Task: estimate the HISS result for the Y₃CuAl₃Si₂(101̄0) surface (P6̄2m, hexagonal) (11.9 Å slab).
Answer: work function 2.94 eV

Q: What does DFT-r2SCAN give for the (110) surface of V3GaC (Cmcm) (5.7 Å film)?
A: The surface energy is 2.88 J/m².

Q: What does WC give for a neutral Au-on-Cu antisite (AuCu) in CuAuSn (F4̄3m, cubic) (24-atom simulation cell, with respect to the elemental phases) (remark: doubtful: it includes the strain energy of another functional's geometry)?
A: The formation energy is 0.05 eV.

Q: What does SOGGA11 give for Se incorporated on the Sb sublattice (SeSb) in ordered ZnSnP₁.₅Sb₀.₅ (C2, monoclinic) (1/4 substitution) (remark: doubtful: it includes the strain energy of another functional's geometry)?
A: The substitution energy is -0.25 eV.

Q: What does rev-vdW-DF2 give for Pb incorporated on the Ir sublattice (PbIr) in Mo₃Ir (Pm3̄n, cubic) (Pb doping level: 25%)?
A: The density of states within about 0.4 eV of the Fermi level is 0.920 states/eV per atom.

Q: What does DFT-PBEsol give for Sc₈In₄Al₄ON₁₅ (R3m, rhombohedral)?
A: The calculated widest gap near the Fermi level is 0.927 eV and the calculated gap between filled and empty levels is 0.000 eV.

Q: What does B3LYP give for In incorporated on the Mg sublattice (InMg) in wurtzite MgTe (P6₃mc, hexagonal) (1/18 substitution)?
A: The calculated widest gap near the Fermi level is 1.661 eV, the calculated gap between filled and empty levels is 0.800 eV, the net spin moment of the cell is 1 μB and the largest spin moment on one atom is 0.239 μB.
In experiments on undoped MgTe (β, wurtzite, P63mc), the band gap is 3.49 eV (direct).

Q: What does DFT-r2SCAN give for the AuSn₅P₄(1 0 0) surface (I4/mmm, tetragonal) (5.9 Å slab) (remark: doubtful)?
A: The density of states within about 0.2 eV of the Fermi level is 0.398 states/eV per atom.